Computed values

Task: estimate the r2SCAN result for La₂HfO₅ (#62).
Answer: magnetic moment 0.00 μB per atom

Task: estimate the r2SCAN result for Ta₃GaN (#63).
Answer: magnetic moment 0.00 μB per atom

Task: estimate the r2SCAN result for ScHf₄Ti₂N₈ (#12).
Answer: magnetic moment 0.00 μB per atom

Q: What does r2SCAN give for Ca₄MgNi (#216)?
A: The magnetic moment is 0.00 μB per atom.

Q: What does r2SCAN give for rubidium ditungstate (Rb₂W₂O₇) (#2)?
A: The magnetic moment is 0.00 μB per atom.

Task: estimate the r2SCAN result for YZrRe3Os (P63mc).
Answer: magnetic moment 0.00 μB per atom

Q: What does r2SCAN give for Ba₂Al₈S₁₃ (#6)?
A: The magnetic moment is 0.00 μB per atom.

Task: estimate the HSE06 result for Ag2CdTiO4 (P2/c).
Answer: magnetic moment 0.00 μB per atom

Task: estimate the r2SCAN+rVV10 result for SrSc₄Ru₂Sn (#63).
Answer: magnetic moment 0.00 μB per atom

Q: What does rev-vdW-DF2 give for Cs₃Li₂MgPSeS (#31)?
A: The magnetic moment is 0.00 μB per atom.

Q: What does r2SCAN+U+rVV10 give for Tl₂₂Cu₈ScMoBr₄₈ (#2) (remark: the magnetic order is undecided)?
A: The magnetic moment is 0.04 μB per atom.

Task: estimate the r2SCAN result for ErMgNi (#189) (remark: 4f moments left out).
Answer: magnetic moment 0.00 μB per atom

Q: What does r2SCAN+rVV10 give for defect chalcopyrite ZnGa2Te4 (I-4)?
A: The magnetic moment is 0.00 μB per atom.

Q: What does r2SCAN give for Cu7Se4 (P-1)?
A: The magnetic moment is 0.00 μB per atom.

Task: estimate the r2SCAN+rVV10 result for osmium ditelluride (OsTe₂) (#205).
Answer: magnetic moment 0.00 μB per atom

Q: What does r2SCAN+rVV10 give for ordered Sn₀.₅Ge₀.₅P₂N₄ (#7)?
A: The magnetic moment is 0.00 μB per atom.

Q: What does r2SCAN+rVV10 give for tin dioxide (SnO₂) (#14)?
A: The magnetic moment is 0.00 μB per atom.

Task: estimate the r2SCAN+rVV10 result for Ti₂PTe₂ (#165).
Answer: magnetic moment 0.00 μB per atom

Q: What does r2SCAN give for Ti₃₃Ge₂Si₁₃ (#97)?
A: The magnetic moment is 0.00 μB per atom.

Q: What does HSE06 give for CdSnGeO₅ (#15)?
A: The magnetic moment is 0.00 μB per atom.

Task: estimate the r2SCAN result for Ca₅Pt₃ (#193).
Answer: magnetic moment 0.00 μB per atom

Q: What does r2SCAN+rVV10 give for K₅Bi₄SbSe₂S₈ (#166)?
A: The magnetic moment is 0.00 μB per atom.

Q: What does r2SCAN+rVV10 give for K₆MgTa₂(PO₄)₆ (#148)?
A: The magnetic moment is 0.00 μB per atom.

Q: What does r2SCAN give for lead aluminate (PbAl₂O₄) (#1)?
A: The magnetic moment is 0.00 μB per atom.

Task: estimate the r2SCAN+U result for Na₂ZnNiO₄ (#13).
Answer: magnetic moment 0.00 μB per atom

Task: estimate the r2SCAN result for Li₂₄CuZn₇P₄ (#156).
Answer: magnetic moment 0.00 μB per atom

Task: estimate the r2SCAN result for Ni₂Po (#164).
Answer: magnetic moment 0.02 μB per atom

Task: estimate the r2SCAN result for Pt₆Pb₂Si (#189).
Answer: magnetic moment 0.00 μB per atom

Q: What does r2SCAN give for Cs₂KYH₆ (#225)?
A: The magnetic moment is 0.00 μB per atom.

Task: estimate the r2SCAN result for L12 TiIr3 (Pm-3m).
Answer: magnetic moment 0.00 μB per atom

Task: estimate the r2SCAN+rVV10 result for ordered W₀.₅Mo₀.₅Se₂ (#187).
Answer: magnetic moment 0.00 μB per atom

Q: What does r2SCAN+rVV10 give for SnS2 (I-42d)?
A: The magnetic moment is 0.00 μB per atom.